Calculated properties

MACE-MPA-0 (machine-learned potential) predicts that Sr4La2AlInO2 (I4/mmm) has a G_Hill of 32.93 GPa, an E_VRH of 79.98 GPa, a stiffness matrix element C11 of 90.19 GPa, a stiffness matrix element C12 of 18.28 GPa, a stiffness matrix element C13 of 32.45 GPa and a stiffness matrix element C33 of 73.48 GPa. rVV10 predicts that B2 Ni2 Zr1 (I4/mmm) has a formation energy per atom of -0.58 eV atom⁻¹. r²SCAN gives V2STe3 (P-3m1) (remark: doubtful: it includes the strain energy of another functional's geometry) a formation energy per atom of -0.54 eV atom⁻¹. HSE predicts that La1 Rh2 Zn3 (P6/mmm) has a formation energy per atom of -0.64 eV atom⁻¹. sX-LDA predicts that B2 Ba1 Cd1 O5 (C2) has a computed minimum direct band gap of 4.641 eV. AK13 gives half-Heusler NbIrSn an orientationally averaged effective hole mass (harmonic average) of 0.381 m0. r²SCAN+D3(BJ)-ATM predicts that Cd1 Mg1 S2 Se1 Sn1 (Cm) (remark: doubtful) has an average electron effective mass of 0.27 m0. r²SCAN predicts that ordered Sc₀.₂₅Ga₀.₂₅Al₀.₅N (P4̄2m) (+0.5% (001) biaxial strain) has an E(ε) − E(0) of 0.274 meV atom⁻¹ and a direction-averaged in-plane stress σip (positive for tension) of 1.072 GPa. r²SCAN gives Au5Al (P4/mmm) (on the lattice of Pt5Al) (remark: doubtful) a free-carrier plasma energy in the c direction of 7.348 eV. r²SCAN+D3(BJ) gives H1 I2 La1 (R3m) an average electron effective mass of 1.39 m0. r²SCAN predicts that Co1 Ge1 Ti1 (P6₃/mmc) (constrained to the MnCoGe lattice) (remark: without LO-TO splitting) has an ω_max(Γ) of 330 cm⁻¹. r²SCAN predicts that K6B2Sb2AsP (P1) has a mean high-frequency relative permittivity of 4.519 and a n∞ (orientational average) of 2.126.